Simulation summary

Compound & Symmetry & Case & Theory & Remark & Result \\
\hline
gaseous PbMe⁺ & - & singlet, cation of: methyllead & ωB97X-D3(BJ) & - & Hirshfeld charge on the Pb atom 1.02 e; Hirshfeld charge on the methyl ligand -0.03 e \\
abstraction reaction SiH3CH3 + OH → SiH2CH3 + H2O in the gas phase & - & - & PBE0-D3(BJ)//ωB97X-D3(BJ) & - & reaction enthalpy at 298 K -109.1 kJ/mol \\
Br2 on Si(100)(2×1) with a single OH and a single H on each dimer, the OH groups aligned on one side of the row & - & adsorbed as the whole molecule, 0.85 per square nanometre & r2SCAN+rVV10 & at best metastable, as a reacted form is lower in r2SCAN+rVV10 & net Bader charge on the adsorbate -0.07 e; vacuum level shift on adsorption 0.28 eV \\
gas-phase dissociative ionization e⁻ + AlH(SMe) → AlH + SMe⁺ + 2 e⁻ & - & - & ωB97M-V//ωB97X-D3(BJ) & not checked against measurements & thermochemical threshold energy at 0 K 11.42 eV \\
La,F-codoped monoclinic HfO2 (P21/c) with La on 3.12% of cation sites and F on 1.56% of anion sites & - & 0 GPa, Hf31LaO63F quasirandom supercell, single configuration & r2SCAN+rVV10 & not checked against measurements & mean optical permittivity 4.55 \\
CH3NCH* on Si/Ti-terminated Ti5Si3(0001) & - & - & rev-vdW-DF2 & the program warned about an electronic state & shortest bond from adsorbate C to surface Si 1.94 Å; shortest bond from adsorbate C to surface Ti 2.23 Å; shortest bond from adsorbate N to surface Ti 2.11 Å; longest C-H bond length within the adsorbate 1.12 Å; longest C-N bond length within the adsorbate 1.48 Å \\
amorphous SiO2 with 4.1 OH per nm² & - & etch step (*O)2SiF2 + HF(g) + H2O(g) → (*O)SiF3 + *OH + H2O(g) (HF breaking the Si-O back bond, with H2O as the proton's relay; once the site has reacted with 1 HF), at a site where one Si atom starts bonded to F at 1.57, F at 1.58, O at 1.59, O at 1.61 Å, 1.45 nm² cell & transition-state theory on r2SCAN+rVV10 & this method missed its lab check on barriers; one patch of a glass that a learned potential made; one site of one small amorphous model; the products lie above the transition state; the surface is metastable, as it has a lower form & log10 of the rate constant of crossing the barrier in s⁻¹ (from the adsorbed state, 25 °C) 3.2; log10 of the rate constant of crossing the barrier in s⁻¹ (from the adsorbed state, 250 °C) 6.5; log10 of the rate constant of crossing the barrier in s⁻¹ (from the adsorbed state, 600 °C) 8.2 \\
single Mo atom on freestanding monolayer 1H-MoS2 with a top-and-bottom S pair both substituted by O & - & - & RPBE on r2SCAN+rVV10 geometries & not checked against measurements; a trap on the path costs more to leave; assumes that the spin changes freely & barrier to pass through the sheet from where it lands 2.29 eV \\
β-Ga2O3 (C2/m) with substitutional Cl_O at a concentration of 1.6×10²¹ cm⁻³ (2.78% of O sites) & - & neutral dopant in a periodic supercell, site coordinated by 3 Ga (1 tetrahedral), undoped r2SCAN lattice parameters, C_s site symmetry, without SOC & r2SCAN & not checked against measurements & dopant scattering potential for electrons (rms matrix element times cell volume, between states 0.67 Å⁻¹ apart and 1.21 eV from the band edge) 28 eV Å³ \\
an α-In2Se3-type monolayer of Ga2Se3 & - & at -1% biaxial strain, in a form that is polar, but stacked as AbBaC, on the polar form's lattice & r2SCAN & not checked against measurements & energy relative to the polar form 9.44 meV per 5-atom cell \\
the reaction Cu(hfac)(vtms)* → Cu(CF3C(O)CC(CF3)O)(vtms)* + H* on Al-terminated θ-CuAl2(001) precovered with 15.9 Al per nm² & - & 1.83 nm² cell, hfac: hexafluoroacetylacetonate, vtms: vinyltrimethylsilane, SiC5H12 & harmonic transition-state theory on rev-vdW-DF2 & this method missed its lab check on clean surfaces' barriers; the surface itself rearranges; a bond is so stretched that an adsorbate may be little more than its pieces; an adsorbed state may be short-lived; it may split as it lands; the barrier may be far too high, as the path may not begin at the reactant's lowest pose; may be too fast, as any rise to the separated fragments isn't counted & log10 of the forward rate constant in s⁻¹ (200 °C) -11.8; log10 of the forward rate constant in s⁻¹ (300 °C) -7.3; log10 of the forward rate constant in s⁻¹ (400 °C) -4.1 \\
transition state of the gas-phase protolysis Ru(C2H5)Cp(CO)2 + HCOOH → Ru(HCOO)Cp(CO)2 + C2H6 & - & spin multiplicity 1, reaction step 1/2 & ωB97X-D3(BJ) & - & H-C distance (bond that the reaction forms) 1.29 Å; H-C Mayer bond order (bond that the reaction forms) 0.44 \\
regular Sn-Al bond near the interface of amorphous Al2O3 on SnO(001) & - & at a depth of 0.7 Å in the SnO from interface 1 & r2SCAN+rVV10 & one site in one model; shallow levels aren't counted & stable charge across the gap of SnO 0.00 e \\
gaseous RhH2Cl & - & name: chlorodihydridorhodium & ωB97M-V//ωB97X-D3(BJ) & a species has a lower, rearranged form & ground-state spin multiplicity 1 \\
monoclinic HfZrO4 & No. 7 & nearest-neighbor C_O–V_O pair, polar orthorhombic phase, Hf and Zr in alternate (001) planes, charge -1, spin 1/2, on the O site with 1 Hf and 2 Zr at a mean 2.11 Å and the O site with 2 Hf and 2 Zr at a mean 2.19 Å, about C1 symmetry, nucleus: O with 2 Zr at 2.06 to 2.13 Å and 1 Hf at 2.14 Å, 2.13 Å from the atom with the most spin & HSE06 & this charge is never the stable one & isotropic ¹⁷O hyperfine coupling a -6.42 MHz; axial ¹⁷O hyperfine coupling b (A∥ = a + 2b) -2.82 MHz; quadrupole coupling eQVzz/h of ¹⁷O 1.21 MHz; field-gradient asymmetry η 0.61; net spin on the atom (in its Voronoi cell) 0.043 electrons; net s spin on the atom (in its PAW sphere) 0.001 electrons \\
Gd–Ga co-doped polar o-phase Hf0.5Zr0.5O2 (Pca2_1) with Gd on 3.12% and Ga on 3.12% of cation sites, compensated by vacancies on 1.56% of O sites & - & 0 GPa, Hf15Zr15GdGaO63 quasirandom supercell, single configuration & HSE06 & not checked against measurements & mean optical permittivity 4.50 \\
aqueous [Au(C2O4)(OH)]²⁻ & - & linear, singlet, ligand bound by 1 carboxyl O; ligand, in any protonation state: oxalate & ωB97M-V/SMD//B3LYP-D4 with 12 explicit outer waters & - & total intrinsic atomic orbital charge on the outer waters -0.48 e \\
C in place of one Si atom 2.5 Å below the Ni/Si-terminated NiSi(111) surface & - & axes b < a < c & rev-vdW-DF2 & this method missed its lab check on pure metals; metastable, as a structure with a displaced host atom lies lower & substitution energy (C taken from gaseous CH4 minus 2 H2, Si returned to solid Si) 4.04 eV; segregation energy (from the like site 4.9 Å deep, negative if this site is favored) -0.17 eV \\
gaseous Fe(NO)⁻ & - & triplet, anion of: nitrosyliron & ωB97X-D3(BJ) & - & Fe-N distance 1.809 Å \\
ligand-exchange equilibrium [Zr(OH)4(H2O)2] + H4SiO4 ⇌ [Zr(H3SiO4)(OH)3(H2O)2] + H2O in water & - & ligand, in any protonation state: silicate & PBE0-D3(BJ)/SMD//B3LYP-D4 with no outer waters & not checked against measurements, and ωB97M-V/SMD's mean absolute error on binding constants is 8.1 log units & log10 of the equilibrium constant at 25 °C 4.7 \\
cubic Al2Sc & No. 227 & Al–vacancy pair on the Sc sublattice & PBEsol & the same calculation in r2SCAN missed its lab check on diffusion in compounds & effective formation energy (stoichiometric crystal at 300 °C) 3.61 eV \\
amorphous Al2O3 with 7.2 OH/nm² & - & reaction [CHO2]* + Mo(CO)6 → [CHO2]Mo(CO)5* + CO at a full inhibitor layer of HCOOH (bound by HCOOH + OH* → CHO2* + H2O; 4.5 per nm²), less one molecule per cell,, 1.11 nm² slab cell, gas phase at 10 Pa & transition-state theory on r2SCAN+rVV10 & not checked against measurements; an unconfirmed saddle; one patch of a glass that a learned potential made; the slab has a lower form; with estimated vibrations & Arrhenius activation energy of the reaction from the adsorbed state (250 °C) 1.31 eV; log10 of the prefactor of the reaction from the adsorbed state in s⁻¹ (250 °C) 12.3; log10 of the rate constant of the reaction from the adsorbed state in s⁻¹ (250 °C) -0.3; log10 of the reverse rate constant in s⁻¹ (250 °C) 7.6; log10 of the reaction probability per collision (250 °C) -11.2 \\
orthorhombic ZrSi & No. 63 & off-center substitutional Cl at the Zr site & LAK + defect scattering theory & not checked against measurements & residual resistivity in the dilute limit (averaged over directions) 60.8 μΩ cm per at.% \\
SiO2 on Si0.75Ge0.25(001) pseudomorphic to Si & - & Si atom (bonded to 1 O at 1.68 Å and 3 Si at 2.38 to 2.59 Å; 1.4 Å from the defect's centre; 0.4 Å into the Si0.75Ge0.25 from the interface) at an O vacancy (charge 0; 0.7 Å into the amorphous SiO2 from the interface) in a stack & r2SCAN ΔSCF on HSE06 geometries & atoms' shifts narrowly missed their lab check; one small model of the interface; the alloy is an ordered stand-in; the frozen core made Si's shifts 12% too large in test molecules & core-level Si 2p binding-energy shift (relative to the mean line inside the Si0.75Ge0.25 without the defect) 1.59 eV \\